{"formula": "OH on Mo(110) with 12.5 preadsorbed CO per nm²", "case": "surface cell area 1.12 nm²", "xc": "rev-vdW-DF2", "minimum adsorbate–surface O–Mo distance [angstrom]": 2.08, "O–H bond distance in the adsorbate [angstrom]": 0.98}